Calculated properties

Hf₄Cu₂Zn₅ in No. 10 by DFT (r2SCAN) -> bare Drude plasma energy 3.29 eV, lowest bare plasma energy over all polarisations 2.40 eV, energy of the lowest plasmon mode 14.78 eV, quasi-static Q_LSPR (−ε1/ε2) at 633 nm 0.34, solar absorptivity of the opaque material 38 %, visible light transmission (VLT) through a 10 nm film 29 %
Y₂Ni₃ in No. 64 by DFT (r2SCAN) -> bare Drude plasma energy 2.67 eV, lowest bare plasma energy over all polarisations 2.53 eV, energy of the lowest plasmon mode 12.83 eV, quasi-static Q_LSPR (−ε1/ε2) at 633 nm 0.17, solar absorptivity of the opaque material 39 %, visible light transmission (VLT) through a 10 nm film 21 %
Ta₂Rh₃ in No. 43 by DFT (r2SCAN) -> bare Drude plasma energy 2.40 eV, lowest bare plasma energy over all polarisations 2.00 eV, energy of the lowest plasmon mode 19.26 eV, solar absorptivity of the opaque material 40 %, visible light transmission (VLT) through a 10 nm film 15 %, width of the hyperbolic region 0.00 eV
Sc₅Ni₄Ga in No. 123 by DFT (r2SCAN) -> bare Drude plasma energy 5.18 eV, lowest bare plasma energy over all polarisations 4.44 eV, energy of the lowest plasmon mode 13.66 eV, solar absorptivity of the opaque material 44 %, visible light transmission (VLT) through a 10 nm film 39 %, width of the hyperbolic region 0.00 eV
Ca₂Pt₄CuGe₃ in No. 115 by DFT (r2SCAN) -> bare Drude plasma energy 4.42 eV, lowest bare plasma energy over all polarisations 3.39 eV, energy of the lowest plasmon mode 14.39 eV, quasi-static Q_LSPR (−ε1/ε2) at 633 nm 0.55, solar absorptivity of the opaque material 39 %, visible light transmission (VLT) through a 10 nm film 35 %
SrMgCu in No. 189 by DFT (r2SCAN) -> bare Drude plasma energy 3.87 eV, lowest bare plasma energy over all polarisations 3.54 eV, energy of the lowest plasmon mode 10.60 eV, quasi-static Q_LSPR (−ε1/ε2) at 633 nm 1.3, solar absorptivity of the opaque material 28 %, visible light transmission (VLT) through a 10 nm film 43 %
LaRu₂Zn₂B in No. 123 by DFT (r2SCAN) -> bare Drude plasma energy 3.26 eV, energy of the lowest plasmon mode 14.24 eV, solar absorptivity of the opaque material 47 %, visible light transmission (VLT) through a 10 nm film 27 %, width of the hyperbolic region 0.00 eV, mean ε2 over 800–2500 nm (interband only, no Drude term) 31
CaZrRh₂ in No. 123 by DFT (r2SCAN) -> bare Drude plasma energy 4.22 eV, lowest bare plasma energy over all polarisations 3.89 eV, energy of the lowest plasmon mode 10.87 eV, quasi-static Q_LSPR (−ε1/ε2) at 633 nm 0.24, solar absorptivity of the opaque material 42 %, visible light transmission (VLT) through a 10 nm film 37 %
Nb₅MoMn₄ in No. 123 by DFT (r2SCAN) -> bare Drude plasma energy 4.97 eV, lowest bare plasma energy over all polarisations 4.17 eV, energy of the lowest plasmon mode 11.13 eV, solar absorptivity of the opaque material 38 %, visible light transmission (VLT) through a 10 nm film 10 %, width of the hyperbolic region 0.00 eV
V₂CoIr in No. 123 by DFT (r2SCAN) -> bare Drude plasma energy 5.55 eV, lowest bare plasma energy over all polarisations 4.26 eV, energy of the lowest plasmon mode 12.27 eV, quasi-static Q_LSPR (−ε1/ε2) at 633 nm 0.00, solar absorptivity of the opaque material 35 %, visible light transmission (VLT) through a 10 nm film 10 %
NiRh₃Pt₄ in No. 139 by DFT (r2SCAN) -> bare Drude plasma energy 6.27 eV, lowest bare plasma energy over all polarisations 5.81 eV, quasi-static Q_LSPR (−ε1/ε2) at 633 nm 0.86, solar absorptivity of the opaque material 21 %, visible light transmission (VLT) through a 10 nm film 14 %, width of the hyperbolic region 0.00 eV
ScPd8Sb2 in C2/m by DFT (r2SCAN) -> bare Drude plasma energy 3.24 eV, lowest bare plasma energy over all polarisations 2.69 eV, quasi-static Q_LSPR (−ε1/ε2) at 633 nm 0.05, solar absorptivity of the opaque material 41 %, visible light transmission (VLT) through a 10 nm film 24 %, width of the hyperbolic region 0.00 eV
La₂RuCu in No. 38 by DFT (r2SCAN) -> bare Drude plasma energy 3.83 eV, lowest bare plasma energy over all polarisations 3.36 eV, energy of the lowest plasmon mode 10.15 eV, quasi-static Q_LSPR (−ε1/ε2) at 633 nm 0.15, solar absorptivity of the opaque material 38 %, visible light transmission (VLT) through a 10 nm film 18 %
Sc₆BBi₂ in No. 225 by DFT (r2SCAN) -> bare Drude plasma energy 2.08 eV, energy of the lowest plasmon mode 14.22 eV, solar absorptivity of the opaque material 53 %, visible light transmission (VLT) through a 10 nm film 25 %, mean ε2 over 800–2500 nm (interband only, no Drude term) 21
Mg2Ni3Cu in R-3m by DFT (r2SCAN) -> bare Drude plasma energy 4.82 eV, lowest bare plasma energy over all polarisations 4.64 eV, energy of the lowest plasmon mode 11.05 eV, quasi-static Q_LSPR (−ε1/ε2) at 633 nm 0.58, solar absorptivity of the opaque material 34 %, visible light transmission (VLT) through a 10 nm film 30 %
NdNi₄Si in No. 65 by DFT (r2SCAN) -> bare Drude plasma energy 4.24 eV, lowest bare plasma energy over all polarisations 3.66 eV, energy of the lowest plasmon mode 15.96 eV, quasi-static Q_LSPR (−ε1/ε2) at 633 nm 0.46, solar absorptivity of the opaque material 35 %, visible light transmission (VLT) through a 10 nm film 27 %
RuIr3 in I4/mmm by DFT (r2SCAN) -> bare Drude plasma energy 10.05 eV, lowest bare plasma energy over all polarisations 9.90 eV, quasi-static Q_LSPR (−ε1/ε2) at 633 nm 0.59, solar absorptivity of the opaque material 21 %, visible light transmission (VLT) through a 10 nm film 9 %, width of the hyperbolic region 0.00 eV
BaCuAl in P213 by DFT (r2SCAN) -> bare Drude plasma energy 1.58 eV, energy of the lowest plasmon mode 10.03 eV, quasi-static Q_LSPR (−ε1/ε2) at 633 nm 0.29, solar absorptivity of the opaque material 42 %, visible light transmission (VLT) through a 10 nm film 26 %, mean ε2 over 800–2500 nm (interband only, no Drude term) 33
Ti2NiSb in P21/m by DFT (r2SCAN) -> bare Drude plasma energy 2.51 eV, lowest bare plasma energy over all polarisations 1.97 eV, energy of the lowest plasmon mode 16.73 eV, solar absorptivity of the opaque material 47 %, visible light transmission (VLT) through a 10 nm film 23 %, width of the hyperbolic region 0.00 eV
Ca2CoAl4Ge2 in I4/mmm by DFT (r2SCAN) -> bare Drude plasma energy 2.96 eV, lowest bare plasma energy over all polarisations 1.65 eV, energy of the lowest plasmon mode 15.05 eV, solar absorptivity of the opaque material 53 %, visible light transmission (VLT) through a 10 nm film 24 %, width of the hyperbolic region 0.00 eV
Mg₃Pt₂Al in No. 227 by DFT (r2SCAN) -> bare Drude plasma energy 4.19 eV, quasi-static Q_LSPR (−ε1/ε2) at 633 nm 0.27, solar absorptivity of the opaque material 37 %, visible light transmission (VLT) through a 10 nm film 25 %, mean ε2 over 800–2500 nm (interband only, no Drude term) 33
Zr₂Co₂Pd in No. 127 by DFT (r2SCAN) -> bare Drude plasma energy 2.65 eV, energy of the lowest plasmon mode 14.73 eV, solar absorptivity of the opaque material 41 %, visible light transmission (VLT) through a 10 nm film 18 %, width of the hyperbolic region 0.00 eV, mean ε2 over 800–2500 nm (interband only, no Drude term) 42
PtAgAu₆ in No. 123 by DFT (r2SCAN) -> bare Drude plasma energy 6.52 eV, lowest bare plasma energy over all polarisations 6.26 eV, energy of the lowest plasmon mode 23.01 eV, quasi-static Q_LSPR (−ε1/ε2) at 633 nm 0.82, solar absorptivity of the opaque material 28 %, visible light transmission (VLT) through a 10 nm film 35 %
Ba₂Zn₅Ga₃ in No. 115 by DFT (r2SCAN) -> bare Drude plasma energy 4.50 eV, lowest bare plasma energy over all polarisations 3.68 eV, energy of the lowest plasmon mode 11.05 eV, quasi-static Q_LSPR (−ε1/ε2) at 633 nm 0.21, solar absorptivity of the opaque material 37 %, visible light transmission (VLT) through a 10 nm film 23 %